Calculated properties

sublimation Ga2(C8H15N2)2(Et)4(s) → Ga2(C8H15N2)2(Et)4(g) (C8H15N2 has SMILES CCC(C)N=C1CCC[N-]1), hypothetical molecular crystal, P21/c, primitive cell containing 2 f.u., structure prototype: the Al analog by rev-vdW-DF2 (remark: this method missed its lab check on differences between like compounds; this functional's sublimation energies depend on the pseudopotentials) => energy of sublimation in the static-lattice approximation 164.3 kJ mol⁻¹, heat of sublimation at 298 K 161.6 kJ mol⁻¹, E(unrelaxed isolated molecule) − E(crystal per molecule) 169.9 kJ mol⁻¹, ΔE_intra (crystal conformation → relaxed gas-phase conformation) -5.5 kJ mol⁻¹
transition state for diffusion of H into the stepped Mo(321) surface, the most weakly bound atom of an adsorbed layer of 10.8 H atoms/nm² (6 per cell), with the others left on the surface, between its most stable site up to 2.15 Å deep and that 2.15 to 4.3 Å deep by rev-vdW-DF2 => ν_⊥(H) (lower of two modes perpendicular to the path, fixed host) 1300 cm-1, H vibrational frequency (higher of two transverse modes, frozen lattice) 1956 cm-1
bare Ru(0001) surface, band of the antisymmetric C-H stretch of CH3 bonded to Si (2 modes per cell) at the reacting site before the step Cl* + SiMe3* → SiMe3Cl (earlier: SiMe3Cl dissociates at its bond to Cl), simulation cell of 1.0 nm² by GGA-PBEsol => average interatomic distance in the bonds that stretch 1.103 Å
the reaction PF* → F* + P* on Mo/N-terminated β-Mo2N(001) by harmonic transition-state theory on r²SCAN+rVV10//rev-vdW-DF2 (remark: the same calculation in rev-vdW-DF2 missed its lab check on barriers; the saddle is mainly another motion than the bond's breaking) => log10 of the rate constant of the forward reaction in s⁻¹ at 200 °C 8.3, log10 of the rate constant of the forward reaction in s⁻¹ at 300 °C 9.0, log10 of the rate constant of the forward reaction in s⁻¹ at 400 °C 9.5, lg(k_rev/s⁻¹) at 300 °C, site-normalised, unit coverages -3.0
Cd3In (Pm-3m, no. 221), r²SCAN geometry by r²SCAN (remark: the lattice has imaginary phonons at 295 K in one or more functionals) => Sharvin conductance per unit area through the (001) plane 0.882 ×10¹⁵ S/m², Sharvin conductance per unit area through the (110) plane 0.876 ×10¹⁵ S/m², Sharvin conductance per unit area through the (111) plane 0.865 ×10¹⁵ S/m²
EI fragmentation of gaseous Ca(O2CH) to Ca⁺ (Ca(O2CH) + e⁻ → Ca⁺ + O2CH + 2e⁻) by B2GP-PLYP-D3(BJ)//ωB97X-D3(BJ) (remark: not checked against measurements) => thermodynamic threshold energy at 0 K 10.82 eV
cubic In2O3, pair made of hydrogen at an interstitial site and substitutional aluminum on the indium site (H_i–Al_In), q = +1, In site (6 × O, 2.18 Å) by r²SCAN => Bader charge on a single O atom at 1.1 Å from the defect centre -1.42 e, Bader charge on a single O atom at 1.8 Å from the defect centre -1.38 e, Bader charge on a single O atom at 2.1 Å from the defect centre -1.37 e, Bader charge on a single O atom at 2.5 Å from the defect centre -1.38 e, Bader charge on a single O atom at 2.6 Å from the defect centre -1.38 e, Bader charge on a single In atom at 2.8 Å from the defect centre 1.92 e
gaseous MoCl3Br, name: bromotrichloromolybdenum by ωB97M-V//ωB97X-D3(BJ) => Mo 4d contribution to the orbital occupied by the extra electron at the optimized anion geometry 64 %, Cl 3p contribution to the orbital occupied by the extra electron at the optimized anion geometry 19 %, Br 4p contribution to the orbital occupied by the extra electron at the optimized anion geometry 14 %, root-mean-square radius of the excess electron's orbital at the optimized anion geometry 1.8 Å
bare W(100), one impact of a neutral 8 eV He atom, incident along the normal, on a line that passes 0.46 Å from W at the top and 1.80 Å from W 1.5 Å below the top, slab at 0 K, depths below the host's highest atom, negative above it by r²SCAN molecular dynamics (remark: one trajectory, not a mean) => depth z of the projectile 0.7 fs into the simulation -3.47 Å, depth z of the projectile 4 fs into the simulation -2.82 Å, depth z of the projectile 7.3 fs into the simulation -2.17 Å, depth z of the projectile 10.7 fs into the simulation -1.52 Å, depth z of the projectile 13.7 fs into the simulation -1.14 Å, depth z of the projectile 16.4 fs into the simulation -1.26 Å
borophosphosilicate glass (BPSG) with 3 B and 2 P atoms per 14 Si atoms (Si28B6P4O75 cell), reaction B-O + HCl → B-Cl + H-O of one molecule with one B-O bond, at the bond with the most stable TS found by rev-vdW-DF2 on r²SCAN+rVV10 geometries (remark: barely checked against measurements; the glass is a bond-switching model; probably about 0.2 eV too low, to judge by coupled cluster on molecules; the attacked bond doesn't fully break) => E_a (from the molecule's lowest state next to the bond) 0.93 eV
wz-Zn0.67Mg0.33O with Sn and compensating vacancies on 2.08% and 2.08% of the cation lattice sites, respectively, zero external stress, single Zn30Mg16SnO48 SQS cell, concerted ferroelectric switching via layered hexagonal geometry by GGA-PBEsol (remark: not checked against measurements) => energy barrier for polarization reversal 28.8 meV per formula unit, reaction energy of polarization switching, E_final − E_initial, without dopant rearrangement 2.5 meV per formula unit, half of the polarisation reversal 2P_s along the c-axis 74.0 μC/cm²
GaN, layered hexagonal, buckling suppressed by constraint, In dopant on 33.3% of cation sites, epitaxially strained to the (0001) plane of the wurtzite phase at 0% biaxial strain, single Ga32In16N48 SQS by HSE06 on r²SCAN+rVV10 geometries (remark: not checked against measurements) => E_VBM − E_VBM(wurtzite film), aligned at the anions -0.12 eV, E_CBM − E_CBM(wurtzite film), aligned at the anions 0.17 eV